Calculated properties

- L12 AuCu3 (Pm-3m), Co-on-Au substitution (Co_Au), 1/8 substitution: r²SCAN (remark: doubtful) net spin moment of the cell 2.007 μB
- tetragonal Nb4CoAs (niobium cobalt arsenide) (P4/mcc), (101)-oriented surface, thickness t = 7.8 Å: GGA-PBEsol density of states within about 0.2 eV of the Fermi level 0.962 states/eV per atom
- hexagonal ordered Zn0.75Hg0.25S (P63mc): GGA-PBEsol energy of formation -0.64 eV per atom
- Au8Al (C2/m), (100) surface, 13.2 Å film: GGA-PBEsol mean distance to the nearest neighbour 2.763 Å, distance between the film's outermost nuclei 11.60 Å, shortest distance between two atoms 2.640 Å
- hexagonal YZnGe (yttrium zinc germanide) (P63/mmc): BEEF-vdW density of states within about 0.4 eV of the Fermi level 0.251 states/eV per atom
- anti-CdI2-type Ti2O (P-3m1), S substituting for O, 1 in 9: HSE substitution energy 3.94 eV
- tetragonal Co-Ni-Cu compound CoNi3Cu2 (P4mm): LDA+SOC density of states within about 0.2 eV of the Fermi level 1.252 states/eV per atom, largest spin moment on one atom 1.568 μB, largest orbital moment on one atom, in size 0.081 μB
- Lu5Si3 (P63/mcm), neutral Lu vacancy (8-fold site), 32-atom cell: GGA-PBEsol density of states within about 0.4 eV of the Fermi level 0.535 states/eV per atom
- Nb3V3Mo6Si4 (P1): HSE calculated band gap 0.00 eV
- tetragonal Pt-Ag-Ga compound Pt3AgGa2 (P4/mmm), (110)-oriented surface, thickness t = 4.0 Å: GGA-PBEsol surface energy 1.38 J/m²
- monoclinic Mo10Si5P (C2), neutral Si antisite on the Mo site (Si_Mo) (6-fold site), 32-site supercell: r2SCAN+SOC density of states within about 0.4 eV of the Fermi level 0.667 states/eV per atom
- tetragonal La-Pt-In compound La2Pt2In (P4/mbm), (100)-oriented surface, thickness t = 11.8 Å: HSE (remark: doubtful: it includes the strain energy of another functional's geometry) surface energy 1.22 J/m²
- CdNiF4 (cadmium nickel fluoride), slab cut parallel to the (010) plane, film thickness ca. 10 Å, Miller indices {110} in the underlying tetragonal lattice, Cl substitution at the outermost F positions: GGA-PBEsol mean distance to the nearest neighbour 2.079 Å, height between the outermost atoms 10.35 Å, distance from a replaced site to the nearest atom of the rest of the film 2.248 Å
- orthorhombic Cu2SnS3 (dicopper tin trisulfide) (Fdd2), (010)-oriented surface, thickness t = 5.7 Å: HSE calculated band gap 0.80 eV
- monoclinic Ca-Ga-Al compound Ca3Ga4Al2 (C2/m), (010)-oriented surface, thickness t = 8.8 Å: HSE work function 3.84 eV
- Mg2Ge2PSbAs2 (C2): PET-OMat-S (machine-learned potential) energy of formation -0.21 eV per atom
- trigonal TiPt3Se8 (titanium platinum selenide) (P-3m1), neutral F interstitial (F_i), 36-atom cell, chemical potentials of the pure elements: rVV10 defect formation energy -2.25 eV
- cubic GdP (gadolinium phosphide) (Fm-3m), (110)-oriented surface, thickness t = 10.0 Å: DFT-LDA (remark: doubtful: it includes the strain energy of another functional's geometry) surface energy 1.73 J/m²
- InGa5As4Sb2 (P3m1): r²SCAN lattice constant a 4.175 Å, lattice constant c 20.47 Å
- orthorhombic Pt-Pd-Zn compound Pt5PdZn2 (Pbam), Cu-on-Zn substitution (Cu_Zn), 1/8 substitution: r²SCAN substitution energy 0.95 eV
- alpha-PbO2 (Pbcn), (010) surface, 8.9 Å film: HSE12s calculated smallest direct gap 1.503 eV
- tetragonal Pt4Ti3PdSi2Ge2 (I4mm): GGA-PBEsol density of states within about 0.4 eV of the Fermi level 0.482 states/eV per atom, energy of mixing from Pt2Pd2SiGe and Pt2Ti2SiGe in the P4mm structure 33.99 meV/atom
- FeAl (Imma), (001) surface, 16.3 Å film: r2SCAN+rVV10 net moment 1.17 μB per atom
- cubic Ti-Pd-Cu-In compound TiPdCuIn (F-43m), neutral Ti antisite on the Pd site (Ti_Pd), 32-site supercell: r²SCAN mean outward shift of the defect site's first shell of neighbours 0.040 Å, largest shift of a host atom 0.082 Å